the reaction Al(CH3CH(CH2)CH3)2(Cp)* → Al(CH3CH(CH2)CH3)2* + (Cp)* on Al/Co-terminated CoAl(110); rev-vdW-DF2 (remark: this method puts whole depositions too far uphill); reaction energy for separately adsorbed reactants and products -0.09 eV
adlayer of MoCp on Mo(110), 1.12 nm² cell; rev-vdW-DF2; Φ(θ = 0.9 nm⁻²) 4.47 eV; average Bader charge per adsorbate at a coverage of 0.9 nm⁻² 0.05 e; Φ(θ = 2.7 nm⁻²) 3.49 eV; average Bader charge per adsorbate at a coverage of 2.7 nm⁻² -0.51 e; Φ(θ = 3.6 nm⁻²) 3.67 eV; average Bader charge per adsorbate at a coverage of 3.6 nm⁻² -0.41 e